Computed values

crystal  system  functional  remark  result
a 4-atom Cu cluster on Si(100)-(2×1), with one H on each dimer atom  unreacted with the surface  DFT-PBEsol  the same calculation in r2SCAN+rVV10 missed its lab check; an atom lies within the surface; rests on an intact structure that is metastable against reacting with the surface; the flat form isn't level  energy of the heaped or upright form less the flat-lying form 0.03 eV
bare amorphous Al2O3  reaction Al* + HCOOH(g) → Al(HCOO)* + H* (on O) at a top Al atom (originally bonded to 3 O), 1.11 nm² cell  RPBE//r2SCAN+rVV10  not checked against measurements; one patch of a glass that a learned potential made  reaction energy of the ligand uptake step -1.78 eV